{"formula": "(2×1)-reconstructed Si(100) surface with each dimer atom capped by a single H", "case": "band of the bend of SiH bonded to three Si (4 modes per cell) at the reacting site before the step Si-H* + MoO2Cl2 → Si-MoO2Cl* + HCl, A_cell = 1.2 nm²", "xc": "r²SCAN+rVV10", "intensity-weighted band centre (harmonic) [cm-1]": 619, "ω_harm (D in place of H) [cm-1]": 458}
{"formula": "low-cristobalite SiO₂(101) (single-silanol coverage: 4.9 nm⁻²)", "case": "band of the O-H stretch of OH bonded to Hf (the 2nd highest in wavenumber of 3 such; one mode per cell) at the reacting site before the step Hf-O-H* + ZrCl4 → Hf-O-ZrCl3* + HCl (earlier: HfCl4 binds at O-H and loses Cl as HCl, then H2O replaces the grafted group's Cl with OH, releasing HCl (three times)), A_cell = 1.6 nm²", "xc": "r²SCAN+rVV10", "remark": "such values missed their lab check in r2SCAN+rVV10", "harmonic vibrational wavenumber ν̃ [cm-1]": 3852, "anharmonic wavenumber estimated from a Morse potential [cm-1]": 3667, "ω_harm (D in place of H) [cm-1]": 2806}